Fe2SbTe (space group P-6m2), +1.6% uniaxial strain along [0001]
functional: DFT (LDA)
density of states within about 0.2 eV of the Fermi energy: 0.881 states/eV per atom
average v$_F$: 3.144 10⁵ m/s
spin polarization P close to the Fermi level: -23.99 %
highest spin moment of any atom: 1.194 μ_B

Li$_2$MgPb (space group Fm$\bar{3}$m, cubic)
functional: PET-MAD-S 1.6 (machine-learned potential)
ΔE$_f$: -0.3 eV/atom

CuAu-ordered GaAlN$_2$, shear strain of +1.5% between the [110] and [001] directions
functional: HSE06@PBE
theoretical electronic band gap: 4.2 eV

NaH$_2$As$_3$O$_9$ (space group P$\bar{1}$, triclinic), -1% equibiaxial strain in (001)
functional: r2SCAN+rVV10
m$_e$*: 0.51 m_0